DFT results

compound; case; functional; remark; result
clean (111) surface of copper; reaction Rh(acac)3 → Rh(acac)2* + acac* (Rh(acac)3 = tris(acetylacetonato)rhodium), surface cell area 1.48 nm², p = 10 Pa; transition-state theory on r2SCAN+rVV10; "this method missed its lab check on sticking probabilities; a lower, reacted state exists; with estimated vibrations"; "log10 of the prefactor of the reaction from the adsorbed state in s⁻¹ (250 °C) 12.5; log10 of the rate constant of the reaction from the adsorbed state in s⁻¹ (250 °C) 6.7"
bare TiN(100) surface; reaction AlH3(NMe3) → AlH2(NMe3)* + H* (AlH3(NMe3) = trihydrido(trimethylamine)aluminium), slab cell with a surface area of 1.16 nm²; rev-vdW-DF2//r2SCAN+rVV10; "not checked against measurements; its electronic state is in doubt"; reaction energy (from the separated reactants to the adsorbed products) -0.94 eV
O-MoH(C5H5)2*-modified a-HfO2 (6.7 OH per square nanometre), the chemisorbed product of O-H* + MoCp2H2 → O-MoH(C5H5)2* + H2; H2 adsorbed, slab cell with a surface area of 1.19 nm²; optB88-vdW//r2SCAN+rVV10; "not checked against measurements; one patch of a glass that a learned potential made; the reference surface relaxed to a lower form"; molecular adsorption energy (negative if bound) -0.14 eV
a-SiO2 (4.1 OH/nm²); "reaction O-H* + Ta(NtBu)(NMe2)3 → O-Ta(NHtBu)(NMe2)3* (Ta(NtBu)(NMe2)3 = (tert-butylimido)tris(dimethylamido)tantalum) at a full inhibitor layer of (dimethylamino)trimethylsilane (bound by SiMe3(NMe2) + H* → SiC3H9* + C2H7N; 2.8 per nm²), less one molecule per cell,, slab cell with a surface area of 1.45 nm²"; ωB97M-V//r2SCAN+rVV10; "not checked against measurements; one patch of a glass that a learned potential made; the slab has a lower form"; reaction energy (from the separated reactants to the adsorbed products) -1.47 eV
clean (0001) surface of ruthenium; "reaction [C4H9S]* + AlH3(NMe3) → H* + [C4H9S]AlH2(NMe3) (AlH3(NMe3) = trihydrido(trimethylamine)aluminium) at a full inhibitor layer of butanethiol (bound by BuSH → C4H9S* + ½ H2; 5.7 per nm²), slab cell with a surface area of 1.57 nm²"; r2SCAN+rVV10; "not checked against measurements; from a constrained structure, not a true saddle; other bonds change too; the top may be a constrained point on the way into the layer"; transition-state energy (relative to the separated reactants) 1.92 eV
clean (110) surface of tungsten; "(cyclopentadienyl)tris(dimethylamido)hafnium adsorbed on a full inhibitor layer of ethanethiol (bound by EtSH → C2H5S* + ½ H2; 6.1 per nm²), slab cell with a surface area of 1.48 nm²"; r2SCAN+rVV10; not checked against measurements; molecular adsorption energy (negative if bound) -0.57 eV
bare Mo(110); "reaction MoO2Cl2 → MoO2Cl2* (between the inhibitors) at a full inhibitor layer of CF3C2H4SH (bound by CF3C2H4SH → C3H4SF3* + ½ H2; 5.9 per nm²), 1.54 nm² cell"; rev-vdW-DF2//r2SCAN+rVV10; "not checked against measurements; its electronic state is in doubt; the inhibitors move aside, over an unknown barrier; the top may be a constrained point on the way into the layer"; activation barrier (from the adsorbed state) 3.42 eV